Simulation summary

We ran r2SCAN+rVV10 on Tl3ScS3 (P21/m) and found that its average Bader charge of Tl is 0.53 e, its average Bader charge of Sc is 1.87 e and its average Bader charge of S is -1.15 e.
When K$_{2}$Ag$_{2}$SnS$_{4}$ (P2/c, #13) is calculated with r2SCAN+rVV10, the average Bader charge of K is 0.83 e, the average Bader charge of Ag is 0.34 e, the average Bader charge of Sn is 1.56 e and the average Bader charge of S is -0.98 e.
We ran r2SCAN+rVV10 on Y6Bi2SbTe3 (C2/m) and found that its average Bader charge of Y is 1.68 e, its average Bader charge of Bi is -1.78 e, its average Bader charge of Sb is -1.92 e and its average Bader charge of Te is -1.54 e.
We ran r2SCAN+rVV10 on C20H22F4O6S2 (C2) and found that its average Bader charge of C is 0.12 e, its average Bader charge of H is 0.08 e, its average Bader charge of O is -1.33 e, its average Bader charge of S is 3.27 e and its average Bader charge of F is -0.67 e.
We ran r2SCAN on NiPSe (P2$_{1}$3, #198) and found that its average Bader charge of Ni is 0.34 e, its average Bader charge of P is -0.01 e and its average Bader charge of Se is -0.32 e.
We ran r2SCAN on Hf$_{3}$Mo$_{2}$Zn (Cmmm, #65) and found that its average Bader charge of Hf is 1.10 e, its average Bader charge of Mo is -1.16 e and its average Bader charge of Zn is -0.98 e.
We ran r2SCAN on La$_{3}$Ni$_{4}$Cu$_{2}$ (C2/m, #12) and found that its average Bader charge of La is 1.43 e, its average Bader charge of Ni is -0.76 e and its average Bader charge of Cu is -0.62 e.
When CsCdPuCl$_{6}$ (Imma, #74) is calculated with r2SCAN+U, the average Bader charge of Cs is 0.93 e, the average Bader charge of Cd is 1.25 e, the average Bader charge of Pu is 2.08 e and the average Bader charge of Cl is -0.71 e.
When CsReBr$_{6}$ (C2/c, #15) is calculated with r2SCAN+rVV10, the average Bader charge of Cs is 0.85 e, the average Bader charge of Re is 1.57 e and the average Bader charge of Br is -0.40 e.
When Nb$_{4}$V$_{2}$Zn$_{3}$C$_{3}$ (C2/c, #15) is calculated with r2SCAN, the average Bader charge of Nb is 1.29 e, the average Bader charge of V is 1.19 e, the average Bader charge of Zn is -0.64 e and the average Bader charge of C is -1.87 e.
When HgH2SeBr2 (Cmc21) is calculated with r2SCAN+rVV10, the average Bader charge of Hg is 0.67 e, the average Bader charge of H is 0.02 e, the average Bader charge of Se is 0.23 e and the average Bader charge of Br is -0.47 e.
When Hf5Nb (P-62m) is calculated with r2SCAN, the average Bader charge of Hf is 0.23 e and the average Bader charge of Nb is -1.14 e.
When TiMo$_{3}$Ga$_{2}$C$_{2}$ (P3m1, #156) is calculated with r2SCAN, the average Bader charge of Ti is 1.49 e, the average Bader charge of Mo is 0.84 e, the average Bader charge of Ga is -0.41 e and the average Bader charge of C is -1.60 e.
When LaNi$_{4}$Sn (Cmmm, #65) is calculated with r2SCAN, the average Bader charge of La is 1.43 e, the average Bader charge of Ni is -0.35 e and the average Bader charge of Sn is -0.01 e.
When MoAlB$_{4}$ (Immm, #71) is calculated with r2SCAN, the average Bader charge of Mo is 0.89 e, the average Bader charge of Al is 2.40 e and the average Bader charge of B is -0.82 e.
When Lu3As2Se (P-3m1) is calculated with r2SCAN, the average Bader charge of Lu is 1.75 e, the average Bader charge of As is -1.88 e and the average Bader charge of Se is -1.48 e.
When Fr$_{3}$Rb(TeO$_{3}$)$_{2}$ (P$\bar{3}$m1, #164) is calculated with r2SCAN+rVV10, the average Bader charge of Fr is 0.86 e, the average Bader charge of Rb is 0.88 e, the average Bader charge of Te is 2.10 e and the average Bader charge of O is -1.28 e.
When Ca$_{2}$FeTa$_{2}$O$_{8}$ (C2/c, #15) is calculated with r2SCAN+U, the average Bader charge of Ca is 1.58 e, the average Bader charge of Fe is 1.52 e, the average Bader charge of Ta is 2.96 e and the average Bader charge of O is -1.32 e.
We ran r2SCAN+U+rVV10 on O1-NiO2 (P-3m1) and found that its average Bader charge of Ni is 1.54 e and its average Bader charge of O is -0.77 e.
When CsYInSe$_{3}$ (P2$_{1}$/m, #11) is calculated with r2SCAN+rVV10, the average Bader charge of Cs is 0.80 e, the average Bader charge of Y is 1.95 e, the average Bader charge of In is 0.70 e and the average Bader charge of Se is -1.15 e.
When IrPd2In3 (Cmmm) is calculated with r2SCAN, the average Bader charge of Ir is -1.04 e, the average Bader charge of Pd is -0.57 e and the average Bader charge of In is 0.73 e.
When C$_{2}$H$_{7}$K$_{2}$NO$_{13}$V$_{2}$ (P$\bar{1}$, #2) is calculated with r2SCAN+U+rVV10, the average Bader charge of K is 0.89 e, the average Bader charge of V is 2.24 e, the average Bader charge of C is 1.02 e, the average Bader charge of O is -0.78 e, the average Bader charge of N is -1.17 e and the average Bader charge of H is 0.43 e.
When Cs$_{2}$La$_{2}$Ti$_{3}$O$_{10}$ (Fmm2, #42) is calculated with r2SCAN, the average Bader charge of Cs is 0.84 e, the average Bader charge of La is 2.18 e, the average Bader charge of Ti is 2.31 e and the average Bader charge of O is -1.30 e.
When Tl3MnCr3Se8 (R-3m) is calculated with r2SCAN, the average Bader charge of Tl is 0.59 e, the average Bader charge of Mn is 1.19 e, the average Bader charge of Cr is 1.27 e and the average Bader charge of Se is -0.84 e.
When C10H10BrClN2OS (P-1) is calculated with r2SCAN+rVV10, the average Bader charge of Cl is -0.32 e.
We ran r2SCAN on strontium zinc oxysulfide (SrZnOS) (Cmc2$_{1}$, #36) and found that its average Bader charge of Sr is 1.57 e, its average Bader charge of Zn is 1.10 e, its average Bader charge of O is -1.37 e and its average Bader charge of S is -1.29 e.
We ran r2SCAN on Ca$_{2}$Au$_{2}$ZnIn$_{3}$ (Cm, #8) and found that its average Bader charge of Ca is 1.40 e, its average Bader charge of Au is -1.35 e, its average Bader charge of Zn is 0.01 e and its average Bader charge of In is -0.03 e.
When RhCuGe (P4/nmm) is calculated with r2SCAN, the average Bader charge of Rh is -0.30 e, the average Bader charge of Cu is 0.07 e and the average Bader charge of Ge is 0.23 e.
When Ca2AgZn3 (Fmmm) is calculated with r2SCAN, the average Bader charge of Ca is 1.39 e, the average Bader charge of Ag is -0.98 e and the average Bader charge of Zn is -0.60 e.
We ran r2SCAN on Y$_{2}$Ir$_{3}$Si$_{5}$ (Ibam, #72) and found that its average Bader charge of Y is 1.77 e, its average Bader charge of Ir is -2.12 e and its average Bader charge of Si is 0.56 e.
When ScCuSi (P2$_{1}$/m, #11) is calculated with r2SCAN, the average Bader charge of Sc is 1.55 e, the average Bader charge of Cu is -0.43 e and the average Bader charge of Si is -1.12 e.
We ran r2SCAN on NbNiRhZn (I-4m2) and found that its average Bader charge of Nb is 1.27 e, its average Bader charge of Ni is -0.39 e, its average Bader charge of Rh is -0.94 e and its average Bader charge of Zn is 0.06 e.